compound, system, functional, remark, result
freestanding (110)-oriented tetragonal Hf0.5Zr0.5O2 (P42/nmc) thin film with a thickness of 4 cation layers, "3.6 × 3.6 × 5.2 Å cell setting, Hf/Zr ordered in alternate layers, 2 O removed per 26 Å² of each surface and 2 F added per atom removed", r2SCAN+rVV10, "not checked against measurements; the film left that phase as it relaxed, and what it became depends on the search; the k-mesh can miss a band edge", ionisation energy I (mean of top and bottom faces) 7.76 eV; E_vac − E_CBM averaged over both faces 3.30 eV; calculated bandgap energy (counting any surface states) 4.5 eV
freestanding (112)-oriented tetragonal ZrO2 (P42/nmc) thin film with a thickness of 8 cation layers, "Miller indices referred to a 3.6 × 3.6 × 5.2 Å cell, NH substituted for O, 1 per 37 Å² surface cell on each side", HSE06 on r2SCAN+rVV10 geometries, not checked against measurements; it may have no barrier to the lower form; sensitive to the arrangement of H; only metastable; the k-mesh can miss a band edge, ionisation energy I (mean of top and bottom faces) 6.15 eV; E_vac − E_CBM averaged over both faces 1.92 eV; calculated bandgap energy (counting any surface states) 4.2 eV
"freestanding HfO2 membrane with (111) faces and 5 cation layers, derived from the cubic Fm-3m polymorph", "at +1.5% biaxial strain, bare, held to its symmetry", one-shot HSE06 on r2SCAN+rVV10 orbitals and geometries, this method missed its lab check; keeps its phase only while its symmetry is held; the k-mesh can miss a band edge, mean bulk-based ionization potential (IP) of the top and bottom surfaces 7.76 eV